Within HSE, monoclinic In4Ga3Sb7 (space group Cm, no. 8) is found to have a calculated gap between filled and empty levels of 0.172 eV. Within PBE0, the Br_O defect (site 1 of 3) in orthorhombic Mg3V2O8 (magnesium orthovanadate) (space group Cmce, no. 64) (sublattice concentration 1/16) is found to have a calculated gap between filled and empty levels of 3.683 eV, a net spin moment of the cell of 1 μB and a largest spin moment on one atom of 0.766 μB.